DFT results

## CrTa2B2 (P4/mbm)
PBEsol with spin–orbit coupling results
phonon energy below which half of the resistivity at 77 K lies: 19 meV

## Pt3CaP (P4/nmm)
PBEsol with spin–orbit coupling results
phonon energy below which half of the resistivity at 77 K lies: 8.5 meV

## Al3Pt2 (P-3m1)
DFT-r2SCAN results
phonon energy below which half of the resistivity at 77 K lies: 13 meV

## Nb5Sb4 (I4/m)
PBEsol with spin–orbit coupling results
phonon energy below which half of the resistivity at 77 K lies: 14 meV

## SnAgTb (P63mc)
DFT-r2SCAN results
phonon energy below which half of the resistivity at 77 K lies: 10 meV

## Pt2SrSi (P6222)
DFT-r2SCAN results
phonon energy below which half of the resistivity at 77 K lies: 9.2 meV

## InNa (Fd-3m)
DFT-r2SCAN results
phonon energy below which half of the resistivity at 77 K lies: 9.2 meV

## CuGeAsTe (R3m)
DFT-r2SCAN results
phonon energy below which half of the resistivity at 77 K lies: 9.1 meV

## NdZn3 (Pnma)
DFT-r2SCAN results
phonon energy below which half of the resistivity at 77 K lies: 9.3 meV

## Pt2LaSrAs2 (P-3m1)
DFT-r2SCAN results
phonon energy below which half of the resistivity at 77 K lies: 8.0 meV

## InAuNb4 (Cmmm)
DFT-r2SCAN results
phonon energy below which half of the resistivity at 77 K lies: 17 meV

## Sc4SbTe3 (I4/mmm)
DFT-r2SCAN results
phonon energy below which half of the resistivity at 77 K lies: 13 meV